DFT results

| Formula | Space group | Case | Theory | Mean outward shift of the defect site's first shell of neighbours [Å] | Largest shift of a host atom [Å] |
|---|---|---|---|---|---|
| Ta3Mo2 | P4/mmm, #123 | V_Mo⁰ defect (site 2 of 2), 40-site supercell | r²SCAN | -0.016 | 0.027 |